Calculations on the (11-20) surface of BaIrNiZn (R3m) (4.3 Å film) with HSE06 yield a work function φ of 3.38 eV.